First-principles data

Within mBJ, tetragonal InAl4PSb4 (space group I-4) is found to have a mean electron effective mass of 0.32 electron masses. trigonal Bi2InGaC2O2 (space group P3m1) (at the lattice parameters of Y2InGaC2O2) was studied in HLE17 (remark: doubtful), where its mean electron effective mass equals 0.19 electron masses. Within DFT-PBEsol, rhombohedral Al7As3Sb4 (space group R3) (at the lattice parameters of Ga7As3Sb4) is found to have a mean electron effective mass of 0.32 electron masses. Within DFT-r2SCAN, orthorhombic Cd3GeS3Te (space group Amm2) ((001)-plane biaxial strain: -1.5%) is found to have a mean electron effective mass of 0.41 electron masses. C8H19AlCl2N2 (space group P21) was studied in rev-vdW-DF2, where its mean electron effective mass equals 1.08 electron masses. Within DFT-r2SCAN, CsH5P2O8 (space group P-1) (+3% biaxial strain in the (100) plane, other dimensions held) is found to have a mean electron effective mass of 0.51 electron masses. Within TASK, trigonal Li2Ta2SeTe3 (space group P3m1) (pressure: 4 GPa) is found to have a mean electron effective mass of 0.44 electron masses. triclinic C7H5NO5 (space group P-1) ((001)-plane biaxial strain: +0.75%) was studied in r2SCAN+D3(BJ), where its mean electron effective mass equals 3.54 electron masses. Within DFT-PBEsol, Al2CS (space group I-42d) is found to have a mean electron effective mass of 0.32 electron masses. Within DFT-PBEsol, monoclinic calcium lutetium scandium oxide Ca2Lu3ScO8 (space group Cm) is found to have a mean electron effective mass of 0.81 electron masses. Within DFT-PBEsol, K2Se5 (space group C2/m) (at 2 GPa) (remark: doubtful: the gap is so narrow that the bands may be inverted) is found to have a mean electron effective mass of 0.17 electron masses. tetragonal lead aluminum zirconium oxide PbAl2ZrO6 (space group P4/mmm) was studied in DFT-PBEsol, where its mean electron effective mass equals 0.68 electron masses. rhombohedral bismuth indium telluride BiInTe3 (space group R3m) was studied in r2SCAN+D4, where its mean electron effective mass equals 0.20 electron masses. Within DFT (LDA), triclinic C30H20 (space group P-1) (pressure: 1 GPa) (remark: doubtful) is found to have a mean electron effective mass of 3.00 electron masses. orthorhombic calcium tin fluoride Ca3SnF2 (space group Cmcm) (pressure: 1.5 GPa) was studied in DFT-r2SCAN (remark: doubtful), where its mean electron effective mass equals 0.69 electron masses. Within rev-vdW-DF2, tetragonal O (space group P42/mnm) is found to have a mean electron effective mass of 1.80 electron masses. Within AK13, cubic rubidium calcium hydride RbCaH3 (space group Pm-3m) ((001) in-plane biaxial strain of +2.4%, no out-of-plane cell relaxation) (remark: doubtful) is found to have a mean electron effective mass of 0.94 electron masses. HfGeSi2O8 (space group I-4m2) was studied in LAK, where its mean electron effective mass equals 0.42 electron masses. trigonal aluminum indium nitride AlInN2 (space group P3m1) was studied in DFT-PBEsol, where its mean electron effective mass equals 0.14 electron masses. Within HLE17, orthorhombic Ga2Al3PAs4 (space group Imm2) is found to have a mean electron effective mass of 0.12 electron masses. Within DFT-r2SCAN, monoclinic SiGe5N8 (space group Pm) (strained +1.8% in shear between [001] and [010]) is found to have a mean electron effective mass of 0.29 electron masses. trigonal tin yttrium sulfide SnY4S7 (space group P-3m1) was studied in GLLB-SC, where its mean electron effective mass equals 0.49 electron masses. Sn3SiO8 (space group C222) was studied in SG4, where its mean electron effective mass equals 0.26 electron masses. Within mBJ, C4Cl3CoO4Pb (space group R3) is found to have a mean electron effective mass of 5.39 electron masses.